Computed values

| Crystal | Case | Method | Remark | Result |
|---|---|---|---|---|
| bare Cu(111) | reaction H2O → OH* + H* (dissociative adsorption), 0.88 nm² cell | r²SCAN+rVV10 | - | TS bond length of the H–O bond that is cleaved 1.40 Å; lower bound on the magnitude of the imaginary frequency at the transition state 1349 cm-1 |
| hydroxylated α-cristobalite SiO2(101) (single silanols, 4.9 OH/nm²) | band of the Mo-Cl stretch of Cl bonded to Mo (mixed with the skeletal bend at Mo bonded to three Cl and two O; one mode per cell) at the reacting site before the step O-MoOCl3* + H2S → O-MoOCl2(SH)* + HCl (earlier: MoOCl4 binds at O-H and loses Cl as HCl), in-plane cell area of 1.6 nm² | r²SCAN+rVV10 | - | average length of the bonds undergoing the stretching vibration 2.322 Å; bond-parallel Cartesian force constant k∥ between the two bonded atoms 9.1 eV/Å² |
| GaAs (111)A (clean, 2x2 reconstruction) | reaction AsH2C(CH3)3(g) → AsHC(CH3)3* + H* (dissociative adsorption; AsHC(CH3)3 goes to the Ga atom and H to the As atom) at two bonded surface atoms (bare Ga and bare As), A = 1.66 nm² per surface cell | rev-vdW-DF2//r²SCAN+rVV10 | not checked against measurements | reactant adsorption energy (negative if bound) -0.60 eV; reaction energy with the separated reactants as the zero of energy, to the product -0.39 eV |
| Hf0.25Zr0.75O2:Al (Pca2₁, 6.25% cation-site substitution, 1.56% of O sites vacant for charge balance) | relaxed lattice parameters and positions (zero stress), one Zr23Hf7Al2O63 SQS, no configurational averaging | HSE06 | not checked against measurements | a-axis length 5.257 Å; cell parameter b 5.032 Å; c lattice parameter 5.063 Å |